Mn/graphene (single adatom)
functional: r2SCAN+rVV10
distance to the nearest C atom (at its lowest site): 2.49 Å
height above the clean surface's outermost atom (at its lowest site): 2.04 Å
Bader charge (at its lowest site): 0.65 e
magnitude of its Hirshfeld spin moment (at its lowest site): 5.49 μB

a single C adatom on bare TaC(100)
functional: r2SCAN+rVV10
distance to the nearest C atom (at the easiest hop's saddle): 1.58 Å
height above the clean surface's outermost atom (at the easiest hop's saddle): 0.96 Å
Bader charge (at the easiest hop's saddle): -0.73 e
magnitude of its Hirshfeld spin moment (at the easiest hop's saddle): 0.00 μB

single ruthenium adatom on a bare TiC(100) surface
functional: r2SCAN+rVV10
distance to the nearest C atom (at its lowest site): 2.01 Å
height above the clean surface's outermost atom (at its lowest site): 1.58 Å
Bader charge (at its lowest site): 0.15 e
magnitude of its Hirshfeld spin moment (at its lowest site): 1.34 μB